First-principles data

MnCsSeBr6 (P1, #1) by r2SCAN+U+rVV10 shifted to the HSE06 gap => principal index of refraction at λ = 589 nm with vibration direction 41° from c 1.67, refractive index at 589 nm for light polarized at 40° to a 2.45, refractive index at 589 nm in a direction 33° from the b axis 2.52
GaNb4GeC2 (P-6m2, #187) by r2SCAN => average partial charge on niobium by Bader partitioning 1.34 e, average partial charge on gallium by Bader partitioning -0.71 e, average partial charge on germanium by Bader partitioning -0.90 e, average partial charge on carbon by Bader partitioning -1.86 e
Sc2Ag2GeO6 (C2/m, #12) by HSE06 => calculated direct gap E_g^dir 3.66 eV, calculated energy gap including spin-orbit interaction 3.31 eV
Ga3CoSc8 (P63mc, #186) by r2SCAN => V/N 20.0 Å³ per atom
Rh5Mn4Mg (P4/mmm, #123) by r2SCAN => resistivity–mean free path product along the worst axis 77.0 ×10⁻¹⁶ Ω m²
Ba2CoCl6 (P21/c) by r2SCAN+U+rVV10 => elastic constant C11 64.7 GPa, elastic constant C12 31.5 GPa, elastic constant C13 22.3 GPa, elastic constant C22 62.4 GPa, elastic constant C23 28.2 GPa, elastic constant C33 69.4 GPa
AgYBaTe2Se (Cmcm, #63) by r2SCAN+rVV10 => occupation n_4d per Ag atom 9.8, occupied Ag 4d band center relative to the valence band maximum -4.18 eV, occupation n_5p per Ba atom 6.0, occupied Ba 5p band center relative to the valence band maximum -13.29 eV, occupation n_4d per Y atom 1.9, occupation n_5s per Te atom 1.8
Rb2CuMnI6 (Cm) by r2SCAN+U+rVV10 => occupation n_4p per Rb atom 6.0, rubidium 4p band centre (filled states only, Fermi level at zero) -10.59 eV, occupation n_3d per Cu atom 9.7, copper 3d band centre (filled states only, Fermi level at zero) -1.94 eV, occupation n_3d per Mn atom 5.3, manganese 3d band centre (filled states only, Fermi level at zero) -4.34 eV
V2TiNa2O6 (C2/m, #12) by r2SCAN+U => energy above the convex hull 6 meV per atom, crystallographic density D_x 3.85 g cm⁻³
InCu2YO4 (P-3m1, #164) by r2SCAN shifted to the HSE06 gap => calculated onset energy in excess of the band gap E_g 1.17 eV, direct absorption onset at α = 10 μm⁻¹ 4.67 eV, absorption coefficient at 589 nm from direct transitions 0.00 per μm, limiting efficiency of a 0.5-micrometre-thick solar cell based on the direct absorption spectrum 3.2 %
SnMgCu2Se4 (P-42m, #111) by r2SCAN => optical dielectric constant (real part, 633 nm) 6.2, ε_2 at 633 nm 3.7
Ba2SnF8 (C2/m) by r2SCAN => hydrostatic pressure coefficient of the energy gap 12.1 meV/GPa, calculated slope of E_g versus the natural logarithm of volume -0.59 eV, calculated dE_g^dir/d ln V -0.63 eV, bulk modulus −V(∂P/∂V) 48.6 GPa
CeBa2NaS4 (P2/m, #10) by r2SCAN+rVV10 => V/N 28.4 Å³ per atom
Sn3Na4S8 (C2/c, #15) by r2SCAN => average partial charge on sodium by Bader partitioning 0.87 e, average partial charge on tin by Bader partitioning 1.64 e, average partial charge on sulfur by Bader partitioning -1.05 e
VTi7N8 (Fm-3m, #225) by r2SCAN => average spin moment per V atom including induced moments 1.18 Bohr magnetons
Ra4KF10 (I4/m, #87) by r2SCAN => enthalpy of formation -3.62 eV/atom